DFT results

We ran a search for surface states (r²SCAN) on cubic As7 Ga8 Sb1 in F-43m, No. 216 and found that its calculated band gap of the surface at the semilocal level is 0.55 eV.

We ran a search for surface states (r²SCAN) on monoclinic ZnBeS2 (zinc beryllium sulfide) in Cm, No. 8 and found that its calculated band gap of the surface at the semilocal level is 3.20 eV.